Calculated properties

monoclinic Hf4SiC2 in P2_1/m, monoclinic, boron substituting for carbon (B_C), 1 out of 8; hybrid DFT (HSE06); energy of substitution 0.94 eV
monoclinic In2Al in C2/c, monoclinic, cadmium substituting for aluminum (Cd_Al), 1 out of 8; hybrid DFT (HSE06); energy of substitution -0.05 eV
cubic perovskite SrSiO3, tin substituting for silicon (Sn_Si), 1 out of 8; DFT (r2SCAN); energy of substitution 3.03 eV
monoclinic Ga8P3As4Sb in Pm, monoclinic, tin substituting for arsenic (Sn_As) (site 2 of 4), 1 out of 8; DFT (LDA) (remark: doubtful: it includes the strain energy of another functional's geometry); energy of substitution 1.39 eV